Calculated properties

Within DFT-r2SCAN, monoclinic Cu2HfS3 (100) (space group P2_1/m, no. 11) (slab thickness = 12.1 Å) is found to have an electron affinity of 4.33 eV. A substitutional iron impurity at the platinum site in tetragonal Y2PtAg (space group P4/mmm, no. 123) (1 of 8 replaced) was studied in DFT-r2SCAN, where its a equals 3.540 Å, its unit-cell parameter c equals 7.160 Å, its average distance from the dopant site to its 8 nearest neighbors equals 3.022 Å and its relative change in volume per atom equals -0.058 %. Within DFT-r2SCAN, a neutral cadmium monovacancy (site 4 of 6) in monoclinic Cd3SeTe2 (space group Cm, no. 8) (supercell of 36 atoms) is found to have an average displacement of first-nearest-neighbor atoms away from the defect site of -0.173 Å and a largest atomic shift in the host crystal of 0.237 Å. orthorhombic Ni2InTe (010) (space group Pbcm, no. 57) (slab thickness = 10.2 Å) was studied in DFT-r2SCAN, where its workfunction equals 4.39 eV. A neutral zirconium monovacancy in rhombohedral Zr2Ti3C5 (space group R-3m, no. 166) (supercell of 40 atoms) was studied in DFT-PBEsol, where its density of states within about 0.4 eV of the Fermi energy equals 0.279 states/eV per atom. Within DFT-PBEsol, a (100)-oriented slab of Fe5Rh (about 13 Å thick, with osmium in place of the outermost iron) is found to have an avg. NN distance r_NN of 2.446 Å, a z_max − z_min of the atomic positions of 11.81 Å and a nearest-neighbour distance from a substitution site to the rest of the slab of 2.472 Å. Within HSEsol, orthorhombic lead chloride is found to have a computed smallest valence-to-conduction band gap at the same k-point of 3.936 eV. Experiment gives PbCl2 (Pnma) a band gap of 4.86 eV (orthorhombic, 5 K, from n=1 and n=2 excitons, assumed hydrogenic, exciton series). A neutral platinum monovacancy (next to 8 Mg and 4 Pt) in tetragonal Mg2ZrPt3 (space group P4/mmm, no. 123) (relative to the pure elements, supercell of 24 atoms) was studied in MACE-MPA-0 (machine-learned potential), where its energy of formation equals 1.53 eV.